Calculated properties

1. Be<sub>2</sub>Cd<sub>2</sub>SSe<sub>3</sub> [Amm2]: DFT-HSE06 computed band gap 2.5 eV